Calculated properties

compound & space group & method & remark & E_f [eV per atom] & expt. \\
\hline
orthorhombic SrAl2O4 & Ama2, #40 & DFT-HSE06 & - & -3.15 & SrAl2O4 (P21): formation enthalpy -554.98 kcal/mol, or -3.438 eV/atom (298 K) \\
La6CSb2 & Fm-3m & MACE-MPA-0 (machine-learned potential) & - & -0.60 & - \\
Hf3ZrSe4H8 & R3m & AM05 & - & -0.80 & - \\
tetragonal Rh4Ni3Ge & I4/mmm, #139 & DFT-r2SCAN & doubtful & -0.10 & - \\